Simulation summary

Ca3Sc4O9 (C2/m), (203) surface by PBEsol → specific surface energy 1.25 J m⁻²